At the optB86b-vdW level, Ti substituting for Zr in ZrTa2C3 in P-3m1 (1 in 4) shows a density of states within about 0.4 eV of the Fermi level of 0.314 states/eV per atom.

According to PBE, a (010) film of PtNiGeSi (about 12 Å thick, with Pd for the outermost Pt) has a mean distance to the nearest neighbour of 2.379 Å, a height between the outermost atoms of 10.67 Å and a distance from a replaced site to the nearest atom of the rest of the film of 2.360 Å.

At the PET-OMAD-S (machine-learned potential) level, the ScSi2Sn2Sr(010) surface in No. 38 (6.4 Å thin film) shows a surface energy of 0.7 J/m2.

According to HSE06, the ordered Ga0.4Al0.6As(11-20) surface in No. 8 (8.0 Å thin film) has an ionization potential of 5.6 eV.

At the r2SCAN+D3(BJ) level, a sheet of 3R-WS2 in R3m (1 layer) shows an electron effective mass of 0.30 m_e.

At the WC level, Ta replacing Nb (TaNb) in NNb in No. 38 (25% Ta doping, -1.2% biaxial strain in the (10-10) plane) shows a density of states within about 0.4 eV of the Fermi level of 0.119 states/eV per atom.

At the RPBE level, AlB2P3 in No. 119 shows a hole mass (harmonic mean over directions) of 0.325 m_e.

At the PBEsol level, the NbP(11-20) surface in No. 187 (9.9 Å thin film) shows a density of states within about 0.2 eV of the Fermi level of 0.549 states/eV per atom.